Calculated properties

With r²SCAN+D4, we obtain for tetragonal Al5 N3 P2 in I4/mmm (remark: doubtful: it includes the strain energy of another functional's geometry) a formation energy of -0.6 eV per atom. Calculations on rhombohedral F6 Ni1 Ru1 in R-3 with HSE06 yield a largest spin moment on one atom of 1.801 μB. Calculations on orthorhombic As1 Cd2 N3 in Cmc2_1 (lattice fixed to that of Mg2AsN3) with TASK yield a calculated smallest direct gap of 2.413 eV. With N12-SX, we obtain for orthorhombic Br1 Cl2 Li2 Rb1 in Immm (under uniaxial strain of +1.6% in the [010] direction) (remark: doubtful) a hole mass (harmonic mean over directions) of 1.514 m_e. With EAM (force field), we obtain for W4Mo3 in I4/mmm (+2% uniaxial strain along [110], other dimensions held) an energy relative to the unstrained cell of 9.135 meV/atom and a uniaxial stress, positive in tension of 9.065 GPa. With PBEsol, we obtain for trigonal Br6 Mg1 Sb1 Tl1 in P-31c a hole mass (harmonic mean over directions) of 0.906 m_e, a shear modulus (Hill average) of 6.15 GPa, a Young's modulus (Hill average) of 16.41 GPa, a highest zone-centre vibration of the computed cell of 261.6 cm⁻¹, an energy relative to the P312 order of -0.076 meV/atom and a Poisson's ratio (Hill average) of 0.335. Calculations on monoclinic Si4 Ta1 Ti1 in P2/c with r²SCAN yield a shortest distance from Ta to its first shell of neighbours of 2.581 Å and a longest distance from Ta to its first shell of neighbours of 3.228 Å. Calculations on face-centered cubic hafnium with WC (remark: doubtful: it includes the strain energy of another functional's geometry) yield an energy relative to the R-3m structure of 35.60 meV/atom. With PBEsol, we obtain for orthorhombic In1 Lu1 Zr4 in Cmmm a bulk modulus of 83 GPa. With PBEsol, we obtain for hexagonal Co4 Fe1 Pt1 in P6/mmm a volume of 12 Å³ per atom. With HSEsol, we obtain for an ultrathin sheet of Re2 S2 Se1 Te1 (lattice fixed to that of W2S2SeTe) a calculated band gap of 0.0 eV. With PBEsol+DMFT, we obtain for orthorhombic Cu1 Ni1 Y1 in Pmma a largest lasting moment of a d shell in the paramagnet of 0.062 μB, a largest instantaneous moment of a d shell of 0.987 μB and a mass enhancement of the quasiparticles of 1.134. Calculations on cubic Cs1 N2 Nb1 in Fd-3m with HSE06 yield a calculated band gap of 2.6 eV. With MACE-MPA-0 (machine-learned potential), we obtain for monoclinic Cu1 Hg1 In1 Te3 in Cm a shear modulus (Hill average) of 15.35 GPa, a Young's modulus (Hill average) of 40.87 GPa, a Poisson's ratio (Hill average) of 0.332, a longitudinal speed of sound in a polycrystal of 3.096 km/s, a transverse speed of sound in a polycrystal of 1.554 km/s and an elastic Debye temperature of 161.5 K. With TASK, we obtain for tetragonal Ba1 Ca2 N1 P1 in P4/mmm a hole mass (harmonic mean over directions) of 0.363 m_e. With rev-vdW-DF2, we obtain for trigonal C1 Se1 Ta2 Te1 in P3m1 (remark: without LO-TO splitting) a highest zone-center phonon frequency of 583 cm⁻¹. With GFN1-xTB (tight binding), we obtain for InGa4PAs4 in R3m a volume of 24 Å³ per atom. Calculations on HgSnBi2 in I-42d with PBEsol yield a formation energy of 0.1 eV per atom. Calculations on Bi2Os2O7 pyrochlore with r²SCAN yield a density of 10.82 g/cm³, a mean distance to the nearest neighbour of 2.071 Å, a lattice constant a of 10.38 Å and a mean distance from the Os site to its 6 nearest neighbours of 2.005 Å. Calculations on rhombohedral Ga1 Pd2 Y4 Zn1 in R-3m (lattice fixed to that of Y4Cu2ZnGa) with r²SCAN yield a density of states within about 0.2 eV of the Fermi level of 0.591 states/eV per atom, a shear modulus (Hill average) of 31.31 GPa, a Young's modulus (Hill average) of 83.68 GPa, an elastic constant C11 of 130.7 GPa, an elastic constant C12 of 64.70 GPa and an elastic constant C13 of 61.18 GPa. Calculations on tetragonal Cu1 Rh8 in I4/mmm (under 12 GPa pressure) with PBEsol yield a volume of 13 Å³ per atom. With PBEsol, we obtain for trigonal As2 B7 P6 Sb1 in P3m1 a volume of 13 Å³ per atom. With MACE-MPA-0 (machine-learned potential), we obtain for cubic Ag1 Cu4 Pd1 in F-43m a lowest optical phonon at the zone centre (negative if imaginary) of 61.52 cm⁻¹. With PET-MAD-S 1.6 (machine-learned potential), we obtain for Pb2Hg2SeTe3 in Pmm2 a volume of 30 Å³ per atom. With PET-MAD-S 1.6 (machine-learned potential), we obtain for cubic Ca1 Cl6 In1 in Fm-3m a formation energy of -1.5 eV per atom. With mBEEF, we obtain for hexagonal Au1 Ce1 Ge1 in P6_3mc (-2.4% equibiaxial strain in (11-20)) a net magnetic moment of 0.3 μB per atom. Calculations on Ag3In2 in P-3m1 with LDA yield a formation energy of 0.0 eV per atom. Calculations on tetragonal Ge1 Hf1 O8 Si2 in I-4m2 with PBEsol yield a density of 5.962 g/cm³, a mean distance to the nearest neighbour of 1.699 Å, a lattice constant a of 6.360 Å, a lattice constant c of 5.993 Å and a mean distance from the Ge site to its 8 nearest neighbours of 2.107 Å. Calculations on P4S9 in P21/c (+2% uniaxial strain along [100], other dimensions held) with HSE06+D3(BJ) (remark: doubtful) yield a mean electron effective mass of 1.50 electron masses. Calculations on orthorhombic Po2 Rb2 Sn1 in Ibam with optB88-vdW yield a formation energy of -0.7 eV per atom. With HSE06, we obtain for tetragonal Al1 Hf1 N1 in P4/nmm a lowest optical phonon at the zone centre (negative if imaginary) of 120.9 cm⁻¹. Calculations on tetragonal Pd3 Si4 Y2 Zn1 in P-4m2 (+2% equibiaxial strain in (001)) with PBEsol+SOC yield a density of states within about 0.2 eV of the Fermi level of 0.308 states/eV per atom.